Simulation summary

Co11Pd3 [P3m1], -2.4% biaxial strain in the (0001) plane / PBEsol (remark: doubtful) / energy relative to the unstrained cell 21.31 meV/atom
Cd2SSe [P3m1], +0.75% biaxial strain in the (0001) plane / Stillinger-Weber (force field) / energy relative to the unstrained cell 1.129 meV/atom / mean in-plane stress, positive in tension 0.915 GPa
Cd7S5Se2 [R3m], -4.5% biaxial strain in the (0001) plane, other dimensions held / Stillinger-Weber (force field) / energy relative to the unstrained cell 50.46 meV/atom / mean in-plane stress, positive in tension -7.513 GPa
Sn3SeTe2 [P-3m1], -2.25% biaxial strain in the (0001) plane, other dimensions held / PET-OMAD-S (machine-learned potential) / energy relative to the unstrained cell 9.619 meV/atom / mean in-plane stress, positive in tension -2.436 GPa
CoNi3 [R-3m], +3% biaxial strain in the (0001) plane / EAM (force field) / energy relative to the unstrained cell 16.89 meV/atom / mean in-plane stress, positive in tension 8.149 GPa
WSSe, sheet, +1.5% biaxial strain in its plane / Stillinger-Weber (force field) / energy relative to the unstrained cell 6.191 meV/atom / mean in-plane stress, positive in tension 2.142 N/m
Sr3MgPtO6 [R-3c], +1.6% uniaxial strain along [1-100], other dimensions held / PET-MAD-S 1.6 (machine-learned potential) / energy relative to the unstrained cell 2.063 meV/atom / uniaxial stress, positive in tension 3.012 GPa
wurtzite AlSb, +0.8% biaxial strain in the (0001) plane / PBE / energy relative to the unstrained cell 1.178 meV/atom / mean in-plane stress, positive in tension 0.897 GPa
Rb2PdI6 [Fm-3m], +1.5% uniaxial strain along [111] / PBEsol / energy relative to the unstrained cell 0.518 meV/atom / uniaxial stress, positive in tension 0.292 GPa
SnGe2Si3N8 [Pm], -2.4% biaxial strain in the (010) plane / r2SCAN / energy relative to the unstrained cell 17.25 meV/atom / mean in-plane stress, positive in tension -9.780 GPa
MgScS2I [I-4m2], +0.75% biaxial strain in the (001) plane / PET-MAD-S 1.6 (machine-learned potential) / energy relative to the unstrained cell 0.549 meV/atom / mean in-plane stress, positive in tension 0.328 GPa
SnPbSeTe [P4/mmm], +3% uniaxial strain along [001], other dimensions held / LDA / energy relative to the unstrained cell 10.47 meV/atom / uniaxial stress, positive in tension 3.643 GPa
Hf3Se5Te, ultrathin sheet, +0.8% uniaxial strain along a shortest lattice vector / PBE / energy relative to the unstrained cell 0.501 meV/atom / uniaxial stress, positive in tension 0.499 N/m
TiWSi4 [Amm2], -2% uniaxial strain along [100] / PET-MAD-S 1.6 (machine-learned potential) / energy relative to the unstrained cell 2.706 meV/atom / uniaxial stress, positive in tension -2.944 GPa
palladosilicide (Pd2Si), +2.4% uniaxial strain along [1-100] / PET-MAD-S 1.6 (machine-learned potential) / energy relative to the unstrained cell 2.203 meV/atom / uniaxial stress, positive in tension 2.119 GPa
Ta3VN4O4 [Cm], +3% uniaxial strain along [010] / r2SCAN / energy relative to the unstrained cell 9.858 meV/atom / uniaxial stress, positive in tension 8.382 GPa